Computed values

r2SCAN+rVV10 run on WMoO6 (space group Pc) finished: volumetric mass density = 6.04 g/cm^3, cohesive energy (E_coh) = 6.14 eV/atom